Computed values

We ran r2SCAN on a Re3Nb2Ta(10-10) slab in No. 164 and found that its E_vac − EF is 4.0 eV. When a Hf2ScSrN4(001) slab in No. 12 is calculated with r2SCAN, the E_vac − EF is 2.4 eV. When a CoB(210) slab in No. 62 (non-spin-polarized) is calculated with r2SCAN, the E_vac − EF is 5.3 eV. We ran r2SCAN on a L21 InTiNi2(311) slab (non-spin-polarized) and found that its E_vac − EF is 4.1 eV. When the (112) surface of Mg2Ni3Pt in Cmcm is calculated with r2SCAN, the E_vac − EF is 4.0 eV. When a Be2Mo(110) slab in No. 139 is calculated with r2SCAN, the E_vac − EF is 4.3 eV. When a Nb5Se4(110) slab in No. 87 is calculated with r2SCAN, the E_vac − EF is 3.7 eV. We ran r2SCAN on a MgAgAs-type SnAuSc(100) slab and found that its E_vac − EF is 3.9 eV. We ran r2SCAN on an AlCoSi(100) slab in No. 62 (non-spin-polarized) and found that its E_vac − EF is 4.6 eV. We ran r2SCAN on an Al9Ir3La2(310) slab in No. 63 and found that its E_vac − EF is 3.3 eV. When an InTb6Si2(110) slab in No. 71 is calculated with r2SCAN, the E_vac − EF is 3.6 eV. When a CuBaSi(110) slab in No. 198 is calculated with PBEsol, the E_vac − EF is 2.2 eV. When a Sn4Cu5Sb2(0001) slab in No. 164 is calculated with r2SCAN+rVV10, the E_vac − EF is 4.8 eV. We ran RPBE on the (114) surface of CoPd7 in I4/mmm and found that its E_vac − EF is 4.9 eV. We ran r2SCAN on an Ir2BaP2(31-3) slab in No. 15 and found that its E_vac − EF is 3.6 eV. When a Ni2Tb2O7(211) slab in No. 227 (non-spin-polarized) is calculated with r2SCAN, the E_vac − EF is 5.2 eV. When the (210) surface of CaMgPd in Pnma is calculated with r2SCAN, the E_vac − EF is 3.3 eV. When an AlPtNb(101) slab in No. 63 is calculated with r2SCAN, the E_vac − EF is 4.6 eV. When the (001) surface of NaLa2Sb3SeI in C2/m is calculated with r2SCAN+rVV10, the E_vac − EF is 3.9 eV. We ran r2SCAN on an IrSm2B3(20-21) slab in No. 191 and found that its E_vac − EF is 3.4 eV. When an Os3Mn2Si(110) slab in No. 71 is calculated with r2SCAN, the E_vac − EF is 4.6 eV. We ran r2SCAN on a Sn2Rh(332) slab in No. 140 and found that its E_vac − EF is 4.3 eV. When the (01-12) surface of Rb2Au in P-3m1 is calculated with r2SCAN+rVV10, the E_vac − EF is 2.0 eV. When the (110) surface of NaBa12Ag6 in Im-3 is calculated with r2SCAN, the E_vac − EF is 2.5 eV.